According to r²SCAN, ZnPd₂Ni(102) (P4/mmm) has a γ_surf of 1.6 J m-2.

At the r2SCAN+rVV10 level, Fe₁₂Bi₁₁NaK₄O₃₈ (I4̄m2) shows an average volume per atom of 14 Å^3/atom.

At the r2SCAN+rVV10 level, Mo4Te3 (P4/nmm) shows a volumetric mass density of 8.80 g/cm3, an E_hull (compound itself excluded from the hull) of 318 meV atom⁻¹, a cohesive energy of 4.40 eV per atom and a density of states at the Fermi energy of 0.65 per eV per atom.

According to r2SCAN+rVV10, magnesium indium sulfide (P2/m) has a heat of formation of -1.0 eV per atom.

At the r2SCAN+rVV10 level, KHgAs (P63/mmc) shows a heat of formation of -0.5 eV per atom.

At the r²SCAN level, Cr₄CuGdS₈ (F4̄3m) shows a volumetric mass density of 4.22 g/cm3, an E_hull (compound itself excluded from the hull) of 66 meV atom⁻¹ and a cohesive energy of 4.39 eV per atom.

At the r2SCAN+U level, Pd₂NiO₃ (P4₂/mmc) shows an average volume per atom of 12 Å^3/atom.

At the r²SCAN level, Co₄Fe₉(110) (I4/m) shows a γ_surf of 2.8 J m-2.

According to the RPA on a reaction (on r2SCAN's orbitals), ordered Mg₀.₅Hg₀.₅Se (Pmn2₁) has an energy cost of releasing solid selenium (RPA) of 0.40 eV per Se atom.

At the r2SCAN+rVV10 level, SnPtO (P1̄) shows a volumetric mass density of 11.96 g/cm3, an E_hull (compound itself excluded from the hull) of 78 meV atom⁻¹ and a density of states at the Fermi energy of 0.19 per eV per atom.

At the r²SCAN level, MoNb₂O₆ (P2₁/c) shows an average volume per atom of 11 Å^3/atom.

At the r²SCAN level, Mn₄BaF₁₁ (P2₁) shows a maximum on-site magnetic moment of 4.19 Bohr magnetons, a μ0M of 0.00 T and a ferromagnetic stabilization energy relative to the lowest competing magnetic order of -11 meV per magnetic atom.

At the r²SCAN level, Cu2CdGeSe2S2 (C2) shows a compression modulus of 70 GPa.

Measurements on As2Te3 (C2/m) find a formation enthalpy of -38 kJ/mol, or -0.0788 eV/atom. At the r2SCAN+rVV10 level, arsenic tritelluride (P2₁/c) shows a heat of formation of 0.0 eV per atom.

At the optB88-vdW level, Sn₆PbGeS₈ (R3) shows a heat of formation of -0.5 eV per atom.

At the r2SCAN+rVV10 level, PdCuSb2 (P-3m1) shows a computed energy gap of 0.0 eV.

According to r²SCAN, Pd₆Fe (C2/m) has a compression modulus of 185 GPa.

At the HSE level, tetragonal zirconium oxysulfide (P4/nmm) shows a computed energy gap of 1.7 eV.

At the r²SCAN level, FePdAs (Pm) shows a maximum on-site magnetic moment of 3.17 Bohr magnetons, a μ0M of 0.00 T, an absolute spin polarisation at the Fermi level of 0.00 % and a ferromagnetic stabilization energy relative to the lowest competing magnetic order of -143 meV per magnetic atom.

According to r2SCAN+rVV10, IrPt₂CoTe₆ (P1̄) has a volumetric mass density of 10.31 g/cm3, an E_hull (compound itself excluded from the hull) of 138 meV atom⁻¹, a cohesive energy of 4.23 eV per atom and a density of states at the Fermi energy of 0.37 per eV per atom.

According to r2SCAN+U, Be₂CuO₃ (P4₂/mmc) has a compression modulus of 204 GPa.

At the r²SCAN level, Ge₂ON₂ (C2/c) shows a shear modulus μ of 32 GPa and an E of 81 GPa.

At the r²SCAN level, Au₂PdV₃(100) (C2/m) shows a γ_surf of 1.4 J m-2.

According to r2SCAN+rVV10, C₁₂H₈N₄S₂(100) (P2₁/c) has a γ_surf of 0.1 J m-2.